DFT results

* Bi2Mn4O9 (space group #15): r2SCAN meta-GGA cell volume per atom 12.2 Å^3/atom
* NiMo3Te3 (space group #12): vdW-DF-cx cell volume per atom 21.3 Å^3/atom
* Mg3BeFe8O16 (space group P63mc): r2SCAN meta-GGA E_form -2.03 eV per atom
* BaY3Si2 (space group #44): r2SCAN meta-GGA (remark: the magnetic order is undecided) net spin moment 0.20 μB/atom
* CuSnOF7 (space group C2/m): r2SCAN+rVV10 E_form -1.99 eV per atom
* NiBe3P2 (space group #224): r2SCAN meta-GGA cell volume per atom 11.4 Å^3/atom
* TiTaO4 (space group #2): r2SCAN+U calculated density 6.16 g/cm³, E_hull (compound itself excluded from the hull) 28 meV/atom
* In2Ge2S3 (space group P-3m1): r2SCAN+rVV10 calculated density 4.67 g/cm³, E_hull (compound itself excluded from the hull) 56 meV/atom, E_coh 3.73 eV per atom
* Sc3Ir3SiP2 (space group P-62m): revTPSS calculated density 9.86 g/cm³, Fermi-level density of states 0.39 per eV per atom
* CsRbSc6In6(NO2)2F40 (space group #6): r2SCAN meta-GGA calculated density 4.07 g/cm³, E_hull (compound itself excluded from the hull) 8 meV/atom, E_coh 4.70 eV per atom
* LiHg2InS4 (space group #121): HSE06 hybrid DFT calculated E_gap 1.80 eV
* RuPoBr6 (space group #2): r2SCAN+rVV10 calculated density 5.17 g/cm³, E_hull (compound itself excluded from the hull) 39 meV/atom, E_coh 2.67 eV per atom, Fermi-level density of states 0.24 per eV per atom
* Fe4Rh3Ir9 (space group #123): r2SCAN meta-GGA net spin moment 0.00 μB/atom
* MnPd7 (space group #225): r2SCAN meta-GGA E_form -0.20 eV per atom
* CuAl3O5 (space group #8): r2SCAN meta-GGA net spin moment 0.00 μB/atom
* Ir2O3F (space group #10): r2SCAN meta-GGA calculated density 11.13 g/cm³, E_hull (compound itself excluded from the hull) 150 meV/atom, E_coh 4.85 eV per atom, Fermi-level density of states 0.29 per eV per atom
* SrGa2Sn3 (space group C2/m): r2SCAN meta-GGA E_form -0.28 eV per atom
* CoNi2B2 (space group #58): r2SCAN meta-GGA bulk modulus K 264 GPa
* Ba3SnO (space group Cmcm): r2SCAN meta-GGA net spin moment 0.00 μB/atom
* MgSO4·4H2O (space group #1): r2SCAN+rVV10 E_form -1.44 eV per atom [experimental value: MgSO4(H2O)4 (P21/c): formation enthalpy -595.5 kcal/mol]
* Mo2O5 (space group C2/c): HSE06 hybrid DFT net spin moment 0.00 μB/atom
* MgZrCu4(331) surface (space group #216): r2SCAN meta-GGA surface energy γ 1.78 J m⁻²
* La2FeRhO6 (space group #14): r2SCAN+U net spin moment 0.00 μB/atom
* Fe4AlGeO8 (space group #198): HSE06 hybrid DFT calculated minimum direct energy gap 1.75 eV